DFT results

According to r2SCAN molecular dynamics, the recoil ejection of AlF from the surface of α-Al₂O₃(0001), clean to start with, with oxygen replaced by 2 fluorine atoms at 10.2 per nm² (outward normal kick, whole AlF moiety with shared ligands, anchored by 1 Al-O, 3 Al-F and 1 F-Al bonds, Al 2.74 Å below the highest atom, 1.37 nm² cell, 0 K) (remark: not checked against measurements; may be off, as the trajectory didn't conserve energy well; the threshold for a recoil of one of its atoms alone could be quite different) has a recoil ejection threshold for Al leaving as AlF₃ of 18.3 eV.

At the r2SCAN molecular dynamics level, the recoil ejection of N from the surface of TiN(111), with a full layer of F in the places of the next N (N bonded to 6 Ti atoms of the slab and 2.45 Å lower than the highest atom, initial velocity along the outward normal, 0.93 nm² supercell, T = 0 K) (remark: not checked against measurements; it probably has to squeeze past another atom) shows an E_th for recoil ejection of 17.1 eV and a recoil threshold in units of the frozen-atom removal energy of 2.04.

At the r2SCAN molecular dynamics level, the recoil ejection of Si from the surface of amorphous SiO2 with 1.4 free OH per nm² (kick along the outward normal to the Si atom, which has 4 Si-O bonds to the surface and lies 1.27 Å below the highest atom, 1.45 nm² cell at 0 K) (remark: not checked against measurements; a learned potential made the glass) shows an E_th for recoil ejection of 22.8 eV and a recoil threshold in units of the frozen-atom removal energy of 1.17.